Task: estimate the r2SCAN+rVV10 result for a free-standing (10-10) film of 6 cation layers cut from wurtzite (P63mc) AlN (2×1 cell, with 1 NH3 taken up on each face per 31 Å² cell) (remark: not checked against measurements).
Answer: diagonal component of the surface stress tensor along the 6.20 Å cell edge (tension positive) 2.48 N/m, surface stress σ_s perpendicular to the 6.20 Å cell vector (negative if compressive) -0.59 N/m and surface shear stress magnitude along the 6.20 Å cell vector 0.00 N/m